Simulation summary

According to r²SCAN+U+rVV10, TlFeScCl6 (C2, No. 5) has a theoretical Eg^dir of 3.05 eV and a theoretical Eg (with SOC) of 3.03 eV.
According to r²SCAN, Mg3Au5 (Cmmm, No. 65) has a mean Bader charge on magnesium atoms of 1.63 e and a mean Bader charge on gold atoms of -0.98 e.